hexagonal iridium (Ir) in P6_3/mmc, No. 194, (0001) face, 11.1 Å thin film
functional: PBEsol
work function: 5.70 eV
measured: Ir (fcc, Fm-3m): work function 5.27 eV (298 K)

trigonal FePd2O6 in P-31m, No. 162, two-dimensional (2D) nanosheet, 1-layer
functional: r2SCAN+rVV10
work function: 7.22 eV

SrRuSi2, (010)-cut slab, ca. 8 Å thick, in the ordered crystal's own setting, outermost Ru sites occupied by Os
functional: r2SCAN
work function: 3.62 eV

orthorhombic Mn2PtPd(110) surface in Pmmm, No. 47, 4.4 Å thin film
functional: PBEsol
remark: not the ground state
work function: 4.56 eV

monoclinic Y2Cr2CSi2(100) surface in C2/m, No. 12, 12.8 Å thin film
functional: optPBE-vdW
work function: 3.79 eV

Mn2Ga2Si in P-3m1, (0001) surface, 14.9 Å film
functional: r2SCAN
work function: 4.39 eV

Co3Pt2Al, (110)-cut slab, t_film ≈ 8 Å, surface ∥ parent {110}_tet, Cu replacing the outermost Al
functional: BLYP
work function: 4.69 eV

InGaSeTe, Cd-on-In substitution in a sheet, sublattice concentration 1/9
functional: PBEsol
remark: doubtful
work function: 4.94 eV